Calculated properties

Q: What does r2SCAN give for a neutral niobium-on-tantalum antisite defect (Nb_{Ta}) (site 3 of 3) in Ta5NbN3 (space group Cm, monoclinic) (27-atom cell)?
A: The average outward relaxation of the first-neighbor shell around the defect is 0.013 Å and the largest atomic shift in the host crystal is 0.015 Å.

Q: What does PBE give for a neutral Ge-on-Si antisite (6-fold site) in Ge3Si3N8 (space group R-3m) (28-atom cell)?
A: The average outward relaxation of the first-neighbor shell around the defect is 0.064 Å and the largest atomic shift in the host crystal is 0.068 Å.

Q: What does PBE give for a neutral oxygen vacancy defect (Vac_{O}) in Ba2ZrNbO6 (space group Fm-3m, cubic) (30-atom cell)?
A: The average outward relaxation of the first-neighbor shell around the defect is 0.043 Å and the largest atomic shift in the host crystal is 0.049 Å.

Task: estimate the PBEsol result for a neutral silicon vacancy defect (Vac_{Si}) (next to 3 C) in CSi3 (space group R3m, rhombohedral) (28-atom cell).
Answer: average outward relaxation of the first-neighbor shell around the defect 0.004 Å and largest atomic shift in the host crystal 2.110 Å

Q: What does PBEsol give for a neutral Be-on-Ga antisite in Be3Ga (space group P-6m2) (48-atom cell)?
A: The average outward relaxation of the first-neighbor shell around the defect is -0.070 Å and the largest atomic shift in the host crystal is 0.070 Å.

Q: What does PBEsol give for a neutral cobalt-on-nickel antisite defect (Co_{Ni}) (site 2 of 2) in CoNi4Si10 (space group Immm, orthorhombic) (30-atom cell)?
A: The average outward relaxation of the first-neighbor shell around the defect is -0.022 Å and the largest atomic shift in the host crystal is 0.026 Å.

Task: estimate the PBEsol result for a neutral cadmium vacancy defect (Vac_{Cd}) in cadmoselite (cadmium(II) selenide) (36-atom cell).
Answer: average outward relaxation of the first-neighbor shell around the defect -0.214 Å and largest atomic shift in the host crystal 0.242 Å

Task: estimate the PBEsol result for a neutral P vacancy in NiAsP (space group Pca21) (24-atom cell).
Answer: average outward relaxation of the first-neighbor shell around the defect -0.222 Å and largest atomic shift in the host crystal 1.039 Å

Q: What does PBE give for a neutral vanadium vacancy defect (Va_{V}) in CaCl2-type vanadium(IV) oxide (24-atom cell)?
A: The average outward relaxation of the first-neighbor shell around the defect is 0.123 Å and the largest atomic shift in the host crystal is 0.315 Å.

Q: What does PBE give for a neutral copper vacancy defect (Vac_{Cu}) in Ag2CuAl3 (space group P3m1, trigonal) (24-atom cell)?
A: The average outward relaxation of the first-neighbor shell around the defect is -0.030 Å and the largest atomic shift in the host crystal is 0.072 Å.

Q: What does PBEsol give for a neutral silicon-on-carbon antisite defect (Si_{C}) in wurtzite carborundum (48-atom cell)?
A: The average outward relaxation of the first-neighbor shell around the defect is 0.264 Å and the largest atomic shift in the host crystal is 0.270 Å.

Task: estimate the r²SCAN+D3(BJ) result for a neutral hafnium-on-niobium antisite defect (Hf_{Nb}) (site 1 of 2) in Hf2ZrNb2S10 (space group P1, triclinic) (30-atom cell).
Answer: average outward relaxation of the first-neighbor shell around the defect 0.028 Å and largest atomic shift in the host crystal 0.081 Å

Q: What does r2SCAN give for a neutral tungsten vacancy defect (Vac_{W}) in cubic Laves phase ZrW2 (24-atom cell)?
A: The average outward relaxation of the first-neighbor shell around the defect is -0.065 Å and the largest atomic shift in the host crystal is 0.075 Å.

Task: estimate the rVV10 result for a neutral Te vacancy (site 3 of 3) in WMoSTe3 (space group P3m1) (24-atom cell).
Answer: average outward relaxation of the first-neighbor shell around the defect -0.093 Å and largest atomic shift in the host crystal 0.115 Å

Task: estimate the PBE result for a neutral Ge-on-Ti antisite (site 2 of 2) in GeTi2VO8 (space group Cmm2) (24-atom cell).
Answer: average outward relaxation of the first-neighbor shell around the defect -0.038 Å and largest atomic shift in the host crystal 0.051 Å

Q: What does PBEsol give for a neutral gallium vacancy defect (Vac_{Ga}) in CuPt-ordered GaAlAs2 (28-atom cell)?
A: The average outward relaxation of the first-neighbor shell around the defect is -0.276 Å and the largest atomic shift in the host crystal is 0.294 Å.